First-principles data

amorphous InGaZnO4 (a-InGaZnO4), O atom (bonded to 1 In, 1 Ga and 2 Zn; to 2 In, 1 Ga and 1 Zn without the defect; 3.69 Å from the defect) at an O vacancy (charge +2; the missing O was bonded to 3 In; nearest metals In at 2.1 Å, In at 2.2 Å, In at 2.2 Å, Zn at 3.0 Å and In at 3.2 Å) by DFT (r2SCAN) (remark: such values missed their lab check; a learned potential made the glass) → ¹⁷O quadrupole coupling C_Q (eQV_zz/h) -4.13 MHz, ηQ 0.44
amorphous In-Ga-Zn oxide (In:Ga:Zn = 4:2:3), O atom (bonded to 3 In; 2.87 Å from the defect) at interstitial H (charge -1; as H on metal; nearest metals In at 1.7 Å, In at 2.4 Å, In at 3.1 Å, Zn at 3.3 Å and Zn at 3.6 Å) by HSE06 on r2SCAN geometries (remark: such values missed their lab check; a learned potential made the glass; usually not the lowest form at this charge) → ¹⁷O quadrupole coupling C_Q (eQV_zz/h) 5.45 MHz